Simulation summary

We ran PBEsol on HSE06 geometries on Mg_Si–N_C in 4H-silicon carbide (4H polytype, charge 0, spin 1/2, on the hexagonal site of C and the quasi-cubic site of Si, about C1 symmetry, nucleus: Si with 4 C at 1.85 to 1.88 Å, 1.85 Å from the atom with the most spin, mean of 2 alike) (remark: the isotropic part lacks core polarization) and found that its Si-29 contact hyperfine constant is 15.7 MHz and its ²⁹Si dipolar hyperfine coupling T (A∥ = a_iso + 2T) is -0.54 MHz.

When Ga on Si's site next to interstitial Cr in diamond cubic Si [Fd-3m] (charge +1, spin 2, about Cs symmetry, nucleus: Si with 3 Si at 2.35 to 2.38 Å, 1 Ga at 2.53 Å and 1 Cr at 2.66 Å, 2.66 Å from the atom with the most spin, mean of 2 alike) is calculated with PBEsol on HSE06 geometries (remark: the isotropic part lacks core polarization), the Si-29 contact hyperfine constant is 4.65 MHz and the ²⁹Si dipolar hyperfine coupling T (A∥ = a_iso + 2T) is 1.99 MHz.